Within optB88-vdW//rev-vdW-DF2, the loss of one H atom from adsorbed SiH2N(CH3)2 to the Mo(110) surface, leaving SiHN(CH3)2* and H* (remark: the same calculation in rev-vdW-DF2 missed its lab check) is found to have an activation energy (E_a) relative to the adsorbed reactant state of 0.21 eV. A vacancy of La in hexagonal La2O3 (space group P-3m1) (net spin 1 μB at charge 0 and 0 μB at charge -1, in a metastable form at charge 0) was studied in HISS (remark: the same atoms are lower as another defect; such values missed their lab check), where its relaxation energy in charge state 0, from the equilibrium geometry of charge state -1 equals 1.18 eV, its HR factor, q = 0, starting at the q = -1 geometry equals 44, its effective mode energy in charge state 0, one-dimensional 0/-1 configuration coordinate equals 22 meV, its relaxation energy in charge state -1, from the equilibrium geometry of charge state 0 equals 1.30 eV, its HR factor, q = -1, starting at the q = 0 geometry equals 44 and its effective mode energy in charge state -1, one-dimensional 0/-1 configuration coordinate equals 25 meV. Within PW6B95-D3(BJ)//ωB97X-D3(BJ), the reactant adduct in the vapor-phase protolysis step ZrCl4 + N2H4 → Zr(NH2NH)Cl3 + HCl (calculated as a singlet) (remark: not checked against measurements) is found to have an enthalpy minus the summed enthalpies of the isolated reactants, all at 298 K of -105.8 kJ/mol. Within optB88-vdW//rev-vdW-DF2, TiSi2 (010) (space group Fddd, #70) (outer planes as cut: Si/Si/Ti/Si at depths of 0.0/0.6/1.4/2.1 Å, axes: 4.8 × 8.3 × 8.5 Å) (remark: not checked against measurements; in this method the crystal is unstable against its neighbouring phases) is found to have a surface energy σ (at mid-range chemical potentials) of 1.95 J/m2. NH3 adsorbed on Ru(0001) was studied in rev-vdW-DF2, where its nearest-neighbour N_ads–Ru_surf distance equals 2.20 Å and its intramolecular N–H bond length of the adsorbed species equals 1.02 Å. Within HSE06 on r2SCAN geometries, an O atom (neighbours Zn at 1.91 Å (which has 4 O), Zn at 1.96 Å (4 O), Zn at 2.00 Å (4 O), Zn at 2.11 Å (4 O); 3.46 Å from the defect) at an O vacancy holding one H (charge +1; as H on metal; the missing O was bonded to 4 Zn; nearest metals Zn at 2.1 Å, Zn at 2.3 Å, Zn at 2.4 Å, Zn at 2.6 Å and Zn at 3.3 Å) in amorphous InGaZnO_x (In/Ga/Zn molar ratio 1/1/4) (remark: such values missed their lab check; a learned potential made the glass; includes a lasting rearrangement of the glass) is found to have a C_Q(¹⁷O) of 1.96 MHz and an asymmetry parameter η of the electric field gradient tensor of 0.18. Within r2SCAN ΔSCF on HSE06 geometries, an Al atom (bonded to 5 O at 1.74 to 2.19 Å; 3.9 Å into the amorphous Al2O3 from the interface) in a stack of Al2O3 on As-terminated In0.5Ga0.5As(001) (remark: atoms' shifts narrowly missed their lab check; one small model of the interface; the alloy is an ordered stand-in; the frozen core made Al's shifts 12% off in test molecules) is found to have a core-level shift (CLS) of Al 2p from its mean binding energy at interior sites of the amorphous Al2O3 of 0.40 eV. the aqueous half-reaction [SnCl3(OH)3]²⁻ + 2 H⁺ + 2 e⁻ ⇌ [SnCl3(OH)]²⁻ + 2 H2O was studied in ωB97M-V/SMD//B3LYP-D4 with 12 explicit outer waters plus a DLPNO-CCSD(T) correction found without them (remark: the method's mean absolute error on like measurements is 0.09 V; a species often fell apart among outer waters), where its standard reduction potential vs. SHE equals 0.15 V. Within HSE06 (relaxed in HSE06), (O2)_i in amorphous In–Ga–Zn–O (In:Ga:Zn = 4:2:3) (E_F at CBM, vs. O2(g), site bordering a void, molecular O2 with S = 1 for q = 0, one O without metal bonds, the other with O–In bond length 2.59 Å) (remark: a learned potential made the glass; not checked against measurements, and a related check on crystals missed; without dispersion; one site in one model; includes a lasting rearrangement of the glass) is found to have a formation energy of the defect in the -1 charge state of 0.20 eV. Within a collision-limit estimate on ωB97M(2)//PBE0-D3(BJ), the gas-phase reaction InMeCl2 → InCl2 + Me (remark: not checked against measurements) is found to have a log10 of the upper limit to the high-pressure-limit rate constant (s⁻¹) at 200 °C of -11.5, a log10 of the upper limit to the high-pressure-limit rate constant (s⁻¹) at 300 °C of -6.3 and a log10 of the upper limit to the high-pressure-limit rate constant (s⁻¹) at 400 °C of -2.6. Within r2SCAN+rVV10, polar o-phase (Pca21) ZrO2(001) with RhAl(110) top and bottom contacts shorted together (8 cation layers thick, CsCl-type RhAl strained to match the film, abrupt interfaces, single domain, polarization referenced to cubic fluorite) (remark: not checked against measurements) is found to have an out-of-plane electric field E_z inside the film (negative if antiparallel to P) of 1.4 MV/cm. Cl_i in a-In-Ga-Zn-O (In:Ga:Zn = 1:2:1) (Fermi level at the conduction band edge, relative to ½Cl2) was studied in HISS (remark: a learned potential made the glass; not checked against measurements), where its standard deviation of the formation energy over sites, charge state -1 equals 0.63 eV.